When the thallium aluminum telluride TlAlTe2 (I4/mcm) is calculated with r2SCAN, the E_f is -0.57 eV/atom.